Computed values

1. CaZn (space group Pm-3m): PET-OMat-S (machine-learned potential) shear modulus (Hill average) 21.46 GPa, Young's modulus (Hill average) 52.05 GPa, elastic constant C11 52.51 GPa, elastic constant C12 19.09 GPa, elastic constant C44 25.37 GPa, Poisson's ratio (Hill average) 0.213
2. Sc2Te (space group P6_3mc): SevenNet-l3i5 (machine-learned potential) shear modulus (Hill average) 22.88 GPa, Young's modulus (Hill average) 58.85 GPa, elastic constant C11 67.56 GPa, elastic constant C12 28.59 GPa, elastic constant C13 37.10 GPa, elastic constant C33 74.78 GPa
3. Mn2FeZn3 (space group P4/mmm): SevenNet-l3i5 (machine-learned potential) (remark: not the ground state) shear modulus (Hill average) 42.97 GPa, Young's modulus (Hill average) 113.8 GPa, elastic constant C11 156.9 GPa, elastic constant C12 74.63 GPa, elastic constant C13 92.12 GPa, elastic constant C33 137.6 GPa
4. VTaSi2 (space group R-3m): PET-MAD-S 1.6 (machine-learned potential) shear modulus (Hill average) 70.94 GPa, Young's modulus (Hill average) 184.1 GPa, elastic constant C11 247.6 GPa, elastic constant C12 84.07 GPa, elastic constant C13 127.2 GPa, elastic constant C33 192.6 GPa
5. Pd4MnFe5 (space group Cmmm): MACE-MPA-0 (machine-learned potential) shear modulus (Hill average) 65.53 GPa, Young's modulus (Hill average) 171.4 GPa, Poisson's ratio (Hill average) 0.308, longitudinal speed of sound in a polycrystal 5.064 km/s, transverse speed of sound in a polycrystal 2.669 km/s, elastic Debye temperature 371.2 K
6. NaZnBiSb (space group I4/mmm): PET-OMat-S (machine-learned potential) shear modulus (Hill average) 7.53 GPa, Young's modulus (Hill average) 20.39 GPa, elastic constant C11 63.19 GPa, elastic constant C12 44.12 GPa, elastic constant C13 15.03 GPa, elastic constant C33 14.43 GPa
7. C6H12CuN2O8 (space group P-1): r²SCAN+D3(BJ) shear modulus (Hill average) 8.67 GPa, Young's modulus (Hill average) 22.40 GPa, largest spin moment on one atom 0.683 μB, Poisson's ratio (Hill average) 0.292
8. LaScO3 (lanthanum scandium oxide) (space group Imma): MACE-MPA-0 (machine-learned potential) shear modulus (Hill average) 74.39 GPa, Young's modulus (Hill average) 191.3 GPa, Poisson's ratio (Hill average) 0.286, longitudinal speed of sound in a polycrystal 6.603 km/s, transverse speed of sound in a polycrystal 3.615 km/s, elastic Debye temperature 503.6 K
9. V2TaHfC4 (space group C2/m): PET-MAD-S 1.6 (machine-learned potential) shear modulus (Hill average) 162.1 GPa, Young's modulus (Hill average) 396.8 GPa, Poisson's ratio (Hill average) 0.224, longitudinal speed of sound in a polycrystal 6.662 km/s, transverse speed of sound in a polycrystal 3.973 km/s, elastic Debye temperature 601.8 K
10. In3AlP3Bi (space group Pm): PET-OMAD-S (machine-learned potential) shear modulus (Hill average) 23.63 GPa, Young's modulus (Hill average) 62.18 GPa, Poisson's ratio (Hill average) 0.315, longitudinal speed of sound in a polycrystal 4.089 km/s, transverse speed of sound in a polycrystal 2.124 km/s, elastic Debye temperature 236.8 K
11. PdRhAs (space group P-62m): PET-OMAD-S (machine-learned potential) shear modulus (Hill average) 48.70 GPa, Young's modulus (Hill average) 134.3 GPa, elastic constant C11 263.5 GPa, elastic constant C12 177.5 GPa, elastic constant C13 153.5 GPa, elastic constant C33 202.9 GPa
12. PdCuLi2K2S4 (space group Cm): MACE-MPA-0 (machine-learned potential) shear modulus (Hill average) 9.71 GPa, Young's modulus (Hill average) 25.38 GPa, Poisson's ratio (Hill average) 0.306, longitudinal speed of sound in a polycrystal 3.461 km/s, transverse speed of sound in a polycrystal 1.829 km/s, elastic Debye temperature 216.2 K
13. CaAg2SiS4 (space group Pmn2_1): PET-OMAD-S (machine-learned potential) shear modulus (Hill average) 9.87 GPa, Young's modulus (Hill average) 27.74 GPa, Poisson's ratio (Hill average) 0.405, longitudinal speed of sound in a polycrystal 4.017 km/s, transverse speed of sound in a polycrystal 1.605 km/s, elastic Debye temperature 192.2 K
14. SrTiF6 (space group R-3m), on the lattice of SrCrF6: r²SCAN shear modulus (Hill average) 31.14 GPa, Young's modulus (Hill average) 83.00 GPa, elastic constant C11 123.3 GPa, elastic constant C12 72.34 GPa, elastic constant C13 44.79 GPa
15. LuCuO2 (space group R-3m): MACE-MPA-0 (machine-learned potential) shear modulus (Hill average) 42.58 GPa, Young's modulus (Hill average) 115.1 GPa, elastic constant C11 198.0 GPa, elastic constant C12 71.84 GPa, elastic constant C13 92.80 GPa, elastic constant C33 280.9 GPa
16. Ta3VB4 (space group Pmm2): MACE-MPA-0 (machine-learned potential) shear modulus (Hill average) 208.1 GPa, Young's modulus (Hill average) 512.9 GPa, Poisson's ratio (Hill average) 0.232, longitudinal speed of sound in a polycrystal 6.997 km/s, transverse speed of sound in a polycrystal 4.132 km/s, elastic Debye temperature 615.7 K
17. Co6WMoTi8 (space group I4/mmm): MACE-MPA-0 (machine-learned potential) shear modulus (Hill average) 49.54 GPa, Young's modulus (Hill average) 135.3 GPa, elastic constant C11 241.1 GPa, elastic constant C12 150.4 GPa, elastic constant C13 123.2 GPa, elastic constant C33 239.7 GPa
18. Bi2MnO6 (space group P-31m): PET-OMat-S (machine-learned potential) (remark: not the ground state) shear modulus (Hill average) 42.02 GPa, Young's modulus (Hill average) 109.0 GPa, elastic constant C11 191.8 GPa, elastic constant C12 99.07 GPa, elastic constant C13 49.81 GPa, elastic constant C33 97.63 GPa
19. Pd4PtFe3 (space group Pmmm): EAM (force field) shear modulus (Hill average) 60.67 GPa, Young's modulus (Hill average) 163.8 GPa, Poisson's ratio (Hill average) 0.350, longitudinal speed of sound in a polycrystal 4.671 km/s, transverse speed of sound in a polycrystal 2.245 km/s, elastic Debye temperature 314.9 K
20. Al5RhCo (space group R3m): PET-OMat-S (machine-learned potential) shear modulus (Hill average) 53.36 GPa, Young's modulus (Hill average) 138.0 GPa, elastic constant C11 179.7 GPa, elastic constant C12 83.40 GPa, elastic constant C13 60.25 GPa, elastic constant C33 238.2 GPa
21. Mg4RbSb3 (space group P4/mmm): SevenNet-0 (machine-learned potential) shear modulus (Hill average) 8.86 GPa, Young's modulus (Hill average) 22.81 GPa, elastic constant C11 39.37 GPa, elastic constant C12 11.92 GPa, elastic constant C13 10.05 GPa, elastic constant C33 23.70 GPa
22. Nb2CrHfC4 (space group C2/m): MACE-MPA-0 (machine-learned potential) shear modulus (Hill average) 159.9 GPa, Young's modulus (Hill average) 400.1 GPa, Poisson's ratio (Hill average) 0.251, longitudinal speed of sound in a polycrystal 7.420 km/s, transverse speed of sound in a polycrystal 4.277 km/s, elastic Debye temperature 635.2 K
23. NiPdFe (space group P-6m2): EAM (force field) shear modulus (Hill average) 33.19 GPa, Young's modulus (Hill average) 92.59 GPa, energy relative to the C2/m structure 60.08 meV/atom, Poisson's ratio (Hill average) 0.395, longitudinal speed of sound in a polycrystal 4.452 km/s, transverse speed of sound in a polycrystal 1.855 km/s
24. Al3TeSe2 (space group C2/m): PET-OMat-S+D3(BJ) (machine-learned potential) shear modulus (Hill average) 13.60 GPa, Young's modulus (Hill average) 33.86 GPa, Poisson's ratio (Hill average) 0.245